compound & symmetry & system & theory & remark & highest-frequency Γ mode without LO–TO splitting [cm^-1] \\
\hline
Be2CuGaTe4 & I-42m & - & PET-OMat-S (machine-learned potential) & without LO-TO splitting & 459 \\
In5P4Sb & I-4m2 & -3% (001) biaxial strain & PET-OMAD-S (machine-learned potential) & without LO-TO splitting & 332 \\
AlBSb2 & P-4m2 & - & DFT-LDA & without LO-TO splitting & 543 \\
GeSi3C4 & P-4m2 & - & GGA-PBEsol & without LO-TO splitting & 889 \\
MoRu3 intermetallic & P63/mmc & lattice fixed to that of MoCo3 & GGA-PBEsol & without LO-TO splitting & 394 \\
FrK2TaO4 (francium potassium tantalum oxide) & I-42m & - & PET-MAD-S 1.6 (machine-learned potential) & without LO-TO splitting & 833 \\
Ti6PdSb (titanium palladium antimonide) & Pm-3 & - & GGA-PBEsol & without LO-TO splitting & 326 \\
Cs2TiF4Cl2 & C2/m & 3 GPa & BEEF-vdW & without LO-TO splitting & 564 \\
Mg2Hf2Pd intermetallic & I4/mmm & - & GGA-PBEsol & without LO-TO splitting & 237 \\
Cr2Ni intermetallic & Fd-3m & lattice fixed to that of Cr2Ir & GGA-PBEsol & without LO-TO splitting & 293 \\
Cd2Mg4SOTe4 & C2 & - & GGA-PBEsol & without LO-TO splitting & 499 \\
chalcopyrite ZnSiN2 & - & - & HSE & without LO-TO splitting & 903 \\